First-principles data

According to r2SCAN+rVV10, C22H32MnN12O10 (P-1) has a volume per atom of 8.7 Å^3/atom.
According to r2SCAN+rVV10, orthorhombic GeNb3Te6 (Pnma) has a magnetic moment per atom of 0.00 Bohr magnetons per atom.
According to r2SCAN+U+rVV10, AgNiF2 (R-3m) has an Ag 4d PDOS at E_F (states/eV/Ag atom) of 0.020, a Ni 3d PDOS at E_F (states/eV/Ni atom) of 0.020 and a F 2p PDOS at E_F (states/eV/F atom) of 0.001.
According to r2SCAN+rVV10, RbLaZnS3 (Cmcm) has a formation energy per atom of -1.76 eV/atom.
According to r2SCAN, orthorhombic Sc4RhGa3 (Pmm2) has a shortest Ga–Ga distance of 2.63 angstrom, a shortest Sc–Rh bond length of 2.66 angstrom, a shortest Rh–Ga bond length of 2.69 angstrom and a shortest Sc–Ga bond length of 2.77 angstrom.
At the r2SCAN level, monoclinic LaCe3Ac2N6 (C2/m) shows a volume per atom of 18.1 Å^3/atom.
At the HSE06 level, cubic Rb2CaHgF6 (Fm-3m) shows a theoretical lowest direct bandgap of 5.68 eV, a theoretical band-gap energy (incl. SOC) of 5.19 eV and a theoretical minimum direct band gap with spin-orbit coupling of 5.54 eV.
At the r2SCAN level, antiperovskite Ho3AlC shows an average net Bader charge per Ho atom of 1.46 e, an average net Bader charge per Al atom of -2.12 e and an average net Bader charge per C atom of -2.25 e.
At the r2SCAN shifted to the HSE06 gap level, monoclinic CsRbPuO3 (C2/c) shows a refractive index along a* (λ = 589 nm) of 1.75, a refractive index at 589 nm for light polarized along b of 1.88 and a refractive index n_c at 589 nm of 1.95.
At the r2SCAN level, TaMnRuRh (F-43m) shows a density of states at the Fermi level with spin-orbit coupling of 0.17 per eV per atom and an atomization energy per atom with SOC of 6.05 eV/atom.
At the r2SCAN+rVV10 level, Rb2NbCl5F (I4mm) shows an EFG tensor eigenvalue V_zz for Rb of 1.37 ×10²¹ V/m², an EFG asymmetry parameter η at the Rb site of 0.63, an unsigned quadrupole coupling constant (QCC) of Rb of 4.42 MHz, a highest Rb NQR frequency of 2.35 MHz, an EFG tensor eigenvalue V_zz for Nb of 3.79 ×10²¹ V/m² and an EFG asymmetry parameter η at the Nb site of 0.00.
At the r2SCAN level, tetragonal Co4ZnAl5 (P4/mmm) shows a DOS at the Fermi level of 0.23 per eV per atom.